Calculated properties

* Y4AsTe2Se [P2/m]: r2SCAN+rVV10 Y 4d orbital occupancy per atom 2.2, As 4s orbital occupancy per atom 1.5, band center ε_4s − E_F of occupied As states -11.64 eV, As 4p orbital occupancy per atom 3.9, band center ε_4p − E_F of occupied As states -3.56 eV, Te 5s orbital occupancy per atom 1.6
* Ba2OSe [Pmn21]: r2SCAN+rVV10 Ba 5p orbital occupancy per atom 5.9, barycentre of the filled part of the Ba 5p band referenced to the valence band edge E_v -11.89 eV, O 2p orbital occupancy per atom 5.4, barycentre of the filled part of the O 2p band referenced to the valence band edge E_v -1.43 eV, Se 4p orbital occupancy per atom 5.4, barycentre of the filled part of the Se 4p band referenced to the valence band edge E_v -1.06 eV
* orthorhombic Zr2Fe3Ga4 [#69]: r²SCAN Ga 4p orbital occupancy per atom 2.3, band center ε_4p − E_F of occupied Ga states -3.46 eV
* triclinic Ag2HF3 [#2]: r²SCAN Ag 4d orbital occupancy per atom 9.9, barycentre of the filled part of the Ag 4d band referenced to the valence band edge E_v -1.42 eV, H 1s orbital occupancy per atom 0.3, barycentre of the filled part of the H 1s band referenced to the valence band edge E_v -8.10 eV, F 2p orbital occupancy per atom 5.7, barycentre of the filled part of the F 2p band referenced to the valence band edge E_v -4.15 eV
* trigonal Cs3PmSb2O6 [#164]: r²SCAN Cs 5p orbital occupancy per atom 5.9, barycentre of the filled part of the Cs 5p band referenced to the valence band edge E_v -7.36 eV, Pm 5d orbital occupancy per atom 1.3, barycentre of the filled part of the Pm 5d band referenced to the valence band edge E_v -2.83 eV, Sb 5s orbital occupancy per atom 1.3, barycentre of the filled part of the Sb 5s band referenced to the valence band edge E_v -6.40 eV
* tetragonal K7O2BrCl2 [#139]: r2SCAN+rVV10 Cl 3p orbital occupancy per atom 5.8, barycentre of the filled part of the Cl 3p band referenced to the valence band edge E_v -4.36 eV
* rhombohedral Y3Fe7Si2 [#166]: r²SCAN Y 4d orbital occupancy per atom 2.3, band center ε_4d − E_F of occupied Y states -2.03 eV, Fe 3d orbital occupancy per atom 6.8, band center ε_3d − E_F of occupied Fe states -2.38 eV, Si 3p orbital occupancy per atom 3.1, band center ε_3p − E_F of occupied Si states -3.79 eV
* La4FeSn [P-1]: r²SCAN La 5d orbital occupancy per atom 2.3, band center ε_5d − E_F of occupied La states -1.43 eV, La 4f orbital occupancy per atom 0.1, band center ε_4f − E_F of occupied La states -1.02 eV, Fe 3d orbital occupancy per atom 6.7, band center ε_3d − E_F of occupied Fe states -2.53 eV